Computed values

r2SCAN with HSE06 band edges run on t-ZrO2, O-site N (N_O) (remark: an unsure finite-size correction; the host's gap may be too narrow; this method missed its lab check) finished: transition level above valence band (+5/+4) = 1.39 eV, transition level below conduction band (+5/+4) = 4.32 eV
r2SCAN-D4//ωB97X-D3(BJ) run on e + SrBr2 → Br + SrBr+ + 2e (dissociative ionization, gas phase) (remark: not checked against measurements) finished: thermochemical threshold energy at 0 K = 9.88 eV